According to r²SCAN with HSE06 band edges, the Ru3Pd–a-HfO2 interface (remark: a learned potential made the glass; doubtful) has a p-type SBH of 3.474 eV.

At the r²SCAN+rVV10 with HSE06 band edges level, a Sc3InN(111)/Ge4As2Te7(0001) stack (remark: this method failed a lab check: a barrier's change between two metals on one substrate) shows a p-type SBH of 0.19 eV.

According to r²SCAN with HSE06 band edges, the crystalline V3AlN4–a-HfO2 interface, with 7 interfacial O atoms per nm² (remark: a learned potential made the glass; doubtful) has a p-type SBH of 3.915 eV.

At the r²SCAN with HSE06 band edges level, the crystalline TaWN2–a-HfO2 interface, with 2 interfacial O atoms per nm² (remark: a learned potential made the glass; doubtful) shows a p-type SBH of 2.999 eV.

At the r²SCAN with HSE06 band edges level, the crystalline Au3Ni–a-HfO2 interface, with 4.5 interfacial O atoms per nm² (remark: a learned potential made the glass; doubtful) shows a p-type SBH of 1.638 eV.

According to r²SCAN with HSE06 band edges, crystalline Ti3YN4 on amorphous HfO2 with 2 O/nm² between them (remark: a learned potential made the glass; doubtful) has a p-type SBH of 3.716 eV.

At the r²SCAN with hybrid band edges level, the a-Ti0.6Nb0.4O2.2/4H-SiC insulator-semiconductor interface (remark: a learned potential made the glass) shows a valence band offset (VBO, barrier for holes from the semiconductor into the insulator) of 2.191 eV.

At the r²SCAN with HSE06 band edges level, the Hf3La–a-Al2O3 interface (remark: a learned potential made the glass; doubtful) shows a p-type SBH of 4.934 eV.

According to r²SCAN with HSE06 band edges, the crystalline RuTi–a-ZrO2 interface, with 2 interfacial O atoms per nm² (remark: a learned potential made the glass; doubtful) has a p-type SBH of 4.058 eV.

At the r²SCAN+rVV10 with HSE06 band edges level, a tetragonal YSi2(001)/BiInO3(100) stack (remark: this method failed a lab check: a barrier's change between two metals on one substrate) shows a p-type SBH of 2.40 eV.

According to r²SCAN with HSE06 band edges, crystalline AlRu on amorphous Al2O3 (remark: a learned potential made the glass; doubtful) has a p-type SBH of 4.158 eV.

At the r²SCAN with HSE06 band edges level, the crystalline Mo–a-HfSiO4 interface, with 4.5 interfacial O atoms per nm² (remark: a learned potential made the glass; doubtful) shows a p-type SBH of 4.169 eV.

At the r²SCAN with HSE06 band edges level, the crystalline Hf3ZrN4–a-HfO2 interface, with 7 interfacial O atoms per nm² (remark: a learned potential made the glass; doubtful) shows a p-type SBH of 3.659 eV.

According to r²SCAN with HSE06 band edges, the largely disordered Mg3Ta–a-HfO2 interface, with 2 interfacial O atoms per nm² (remark: a learned potential made the glass; doubtful) has a p-type SBH of 4.539 eV.

At the r²SCAN with HSE06 band edges level, the crystalline IrTa–a-Al2O3 interface, with 4.5 interfacial O atoms per nm² (remark: a learned potential made the glass; doubtful) shows a p-type SBH of 3.586 eV.

At the r²SCAN with HSE06 band edges level, the crystalline WZrC2–a-Al2O3 interface, with 2 interfacial O atoms per nm² (remark: a learned potential made the glass; doubtful) shows a p-type SBH of 3.439 eV.

According to r²SCAN with hybrid band edges, amorphous Hf0.5Pr0.5O1.27N0.32 on GaN (remark: a learned potential made the glass; 4f levels left out) has a valence band offset (VBO, barrier for holes from the semiconductor into the insulator) of -0.371 eV.

According to r²SCAN with HSE06 band edges, the crystalline RuTa–a-ZrO2 interface (remark: a learned potential made the glass; doubtful) has a p-type SBH of 4.045 eV.

At the r²SCAN with HSE06 band edges level, the crystalline NbC–a-ZrO2 interface (remark: a learned potential made the glass; doubtful) shows a p-type SBH of 3.679 eV.

According to r²SCAN with HSE06 band edges, the crystalline Al3Ti–a-ZrO2 interface, with 4.5 interfacial O atoms per nm² (remark: a learned potential made the glass; doubtful) has a p-type SBH of 4.245 eV.

At the r²SCAN with HSE06 band edges level, the crystalline MoTiN2–a-Al2O3 interface, with 2 interfacial O atoms per nm² (remark: a learned potential made the glass; doubtful) shows a p-type SBH of 3.80 eV.

According to r²SCAN with hybrid band edges, the a-Hf0.6La0.4O1.8/4H-SiC insulator-semiconductor interface (remark: a learned potential made the glass) has a valence band offset (VBO, barrier for holes from the semiconductor into the insulator) of 2.432 eV.

According to r²SCAN with hybrid band edges, the a-SnO2/GaN insulator-semiconductor interface (remark: a learned potential made the glass) has a valence band offset (VBO, barrier for holes from the semiconductor into the insulator) of 0.924 eV.

At the r²SCAN with hybrid band edges level, amorphous InLuO3 on GaN (remark: a learned potential made the glass) shows a valence band offset (VBO, barrier for holes from the semiconductor into the insulator) of 1.209 eV.